{"compound": "hexagonal iron gallium telluride", "space_group": "P63/mmc, hexagonal", "system": "compare: mixture", "method": "PBEsol", "volume in PBEsol [Å³ per atom]": 18.59, "formation energy in PBEsol [eV per atom]": -0.143, "largest moment on an atom in PBEsol [μB]": 2.20}
{"compound": "tetragonal Bi5Sc9O5", "space_group": "P4/n, tetragonal", "system": "compare: mixture", "method": "PBEsol", "volume in PBEsol [Å³ per atom]": 19.12, "formation energy in PBEsol [eV per atom]": -2.002}